First-principles data

When Fe3Co2Pt (P-3m1, No. 164) is calculated with SevenNet-l3i5 (machine-learned potential), the G_Hill is 41.27 GPa, the E_VRH is 116.8 GPa, the elastic stiffness c11 is 388.4 GPa, the elastic stiffness c12 is 180.8 GPa, the elastic stiffness c13 is 145.9 GPa and the elastic stiffness c33 is 361.6 GPa.

We ran EAM (force field) on Ti3Ni2AgAl15 (Cm) (remark: doubtful: it relaxed to a cell whose proportions differ from the given one's by over 8%) and found that its G_Hill is 27.76 GPa, its E_VRH is 74.27 GPa, its max. Γ phonon freq. (computed cell) is 289.8 cm⁻¹, its ΔH_mix relative to TiNiAl5 (R3m) and TiAgAl5 (R3m) is 3.805 meV/atom, its ν_VRH is 0.338 and its vL (polycrystal) is 5.514 km s⁻¹.

When Si3Ge2C (Cmc21) is calculated with r2SCAN, the G_Hill is 88.73 GPa, the E_VRH is 212.4 GPa, the ΔH_mix relative to SiC (P63mc) and SiGe (P63mc) is 175.1 meV/atom, the ν_VRH is 0.197, the Vickers hardness (empirical model) is 13.40 GPa and the vL (polycrystal) is 7.677 km s⁻¹.

We ran PET-OMat-S (machine-learned potential) on YRh2B2C (Fmmm) and found that its G_Hill is 38.79 GPa, its E_VRH is 109.0 GPa, its ν_VRH is 0.406, its vL (polycrystal) is 5.766 km s⁻¹, its shear sound speed (polycrystalline) is 2.299 km s⁻¹ and its elastic-constant Debye temperature TD is 335.1 K.